When CuAl₂Se₃I(010) (Cm, #8) (9.7 Å thick film) is calculated with rev-vdW-DF2, the ionization potential is 5.14 eV.
We ran DFT (r2SCAN) on BaCaO₂(010) (Pnma, #62) (3.7 Å thick film) and found that its electron affinity is 0.75 eV.
When a phosphorus substitutional on carbon (PC) (6-fold site) in CsC (Pnma, #62) (on 1 of 16 sublattice sites) is calculated with AM05 (remark: doubtful: it includes the strain energy of another functional's geometry), the substitution energy is 0.07 eV.
When LaScCu₄(101̄0) (P6/mmm, #191) (3.7 Å thick film) is calculated with hybrid DFT (HSE06), the work function is 4.13 eV.
We ran BLYP on the (110) surface of TiNiSb (F-43m) (12.5 Å film) and found that its density of states within about 0.2 eV of the Fermi level is 0.787 states/eV per atom.
We ran revM11 on an oxygen substitutional on arsenic (OAs) (site 4 of 4) in Ga₂Al₂PAs₃ (Cm, #8) (on 1 of 12 sublattice sites) (remark: doubtful: a hybrid seldom loses a moment, so this one has probably kept a false state from its start) and found that its theoretical widest gap near the Fermi level is 2.005 eV, its theoretical gap between filled and empty levels is 0.000 eV, its net spin moment of the cell is 0.000 μB and its largest spin moment on one atom is 0.000 μB.
We ran DFT (r2SCAN) on D024 TiPt3 (P63/mmc) and found that its theoretical band gap is 0.00 eV.
We ran r2SCAN+rVV10 on neutral yttrium on the aluminum site (YAl) (12-fold site) in YMn₄Al₈ (I4/mmm, #139) (26-atom simulation cell) and found that its density of states within about 0.4 eV of the Fermi level is 0.617 states/eV per atom.
When a neutral vacant magnesium site (VMg) in MgCo₆GaC₂ (Fm3̄m, #225) (relative to the pure elements, supercell of 40 atoms) is calculated with DFT (PBEsol), the formation energy is 2.70 eV.
When Ni₆Cu₄AlGa (C2/m, #12) is calculated with hybrid DFT (HSE06), the volume is 11.3 Å³ per atom.
When a tantalum substitutional on hafnium (TaHf) (14-fold site) in Hf₄O (C2/c, #15) (on 1 of 24 sublattice sites) is calculated with PET-MAD-S 1.6 (machine-learned potential), the substitution energy is 0.67 eV.
When neutral zirconium on the hafnium site (ZrHf) (next to 5 Hf, 4 Pd and 4 Zr) in Hf₃ZrPd₂ (P4mm, #99) (24-atom simulation cell) is calculated with LAK, the density of states within about 0.4 eV of the Fermi level is 0.622 states/eV per atom.
When the (11-20) surface of V2SiN2S2 (P-6m2) (7.5 Å film) is calculated with DFT (LDA) (remark: doubtful: it includes the strain energy of another functional's geometry), the surface energy is 2.00 J/m².
We ran MS-PBEl on YZrZn₂(110) (P4/mmm, #123) (9.6 Å thick film) and found that its density of states within about 0.2 eV of the Fermi level is 0.934 states/eV per atom.
When a rhenium substitutional on molybdenum (ReMo) in MoPt₂Cu (P4/mmm, #123) (on 1 of 8 sublattice sites) is calculated with rVV10, the density of states within about 0.4 eV of the Fermi level is 0.578 states/eV per atom.
When the (11-20) surface of In3Te2 (R-3m) (8.6 Å film) is calculated with vdW-DF3-opt1, the work function is 4.46 eV.
When Rb₄Au₂SbBi (Amm2, #38) is calculated with vdW-DF3-opt1, the theoretical widest gap near the Fermi level is 0.966 eV and the theoretical gap between filled and empty levels is 0.966 eV.
When the (100) surface of AuCuZn2 (Pmmn) (11.0 Å film) is calculated with DFT (r2SCAN), the work function is 4.75 eV.
We ran DFT (r2SCAN) on PtAg₃Zn₄(110) (P4/mmm, #123) (10.2 Å thick film) and found that its work function is 4.60 eV.
We ran TASK on Mg₃ZnO₄ (Cmmm, #65) and found that its theoretical band gap is 5.43 eV.
We ran DFT (r2SCAN) on a neutral nickel self-interstitial (Niᵢ) in Co₅NiSe₈ (I4̄m2, #119) (28-atom simulation cell) and found that its density of states within about 0.4 eV of the Fermi level is 0.564 states/eV per atom.
When the (10-10) surface of IrCo5 (P-62m) (7.5 Å film) is calculated with DFT (PBEsol), the density of states within about 0.2 eV of the Fermi level is 1.130 states/eV per atom, the spin polarisation near the Fermi level is -49.80 % and the largest spin moment on one atom is 1.952 μB.
We ran SCAN on CuAgMnSiS₄ (I4̄, #82) and found that its largest spin moment on one atom is 4.396 μB.
We ran DFT (r2SCAN) on Rb₂PdH₂ (I4/mmm, #139) and found that its shear modulus (Hill average) is 8.31 GPa, its Young's modulus (Hill average) is 21.40 GPa, its elastic constant C11 is 30.42 GPa, its elastic constant C12 is 13.79 GPa, its elastic constant C13 is 6.82 GPa and its elastic constant C33 is 34.90 GPa.
We ran hybrid DFT (HSE06) on a neutral vacant aluminum site (VAl) in Zr₃CuAl₃Ge₂ (P6̄2m, #189) (relative to the pure elements, supercell of 27 atoms) (remark: doubtful: it includes the strain energy of another functional's geometry) and found that its formation energy is 2.11 eV.
When a neutral vacant lanthanum site (VLa) (next to 1 As, 3 S and 2 Sn) in La₄SnAsS₂ (P2/m, #10) (relative to the pure elements, supercell of 32 atoms) is calculated with r2SCAN+SOC, the formation energy is 4.00 eV.
We ran DFT (r2SCAN) on GaAlSeS (P3m1, #156) (remark: doubtful: it includes the strain energy of another functional's geometry) and found that its formation energy is -0.86 eV per atom.
We ran DFT (r2SCAN) on Ti₃AlIr₄Co₁₆ (P4̄3m, #215) (remark: doubtful) and found that its reflectance at 589 nm is 60.12 %, its refractive index at 589 nm is 3.216, its extinction coefficient at 589 nm is 3.805, its refractive index at 193 nm is 1.078 and its extinction coefficient at 193 nm is 2.000.
We ran rVV10 on an atomically thin sheet of Hf₂TaS₃Se₃ (R3, #146) (layer count 1) and found that its cleavage energy is 0.42 J/m².
We ran hybrid DFT (HSE06) on Ba₅Mg(110) (P4/mmm, #123) (9.2 Å thick film) and found that its work function is 2.38 eV.
We ran DFT (PBEsol) on Hg₃Zn₂Te₅(100) (Imm2, #44) (8.9 Å thick film) and found that its ionization potential is 5.00 eV.
We ran PBEsol+DMFT on an atomically thin sheet of CrMn₃Te₈ (R3̄m, #166) (2 layers thick) and found that its theoretical band gap is 0.00 eV.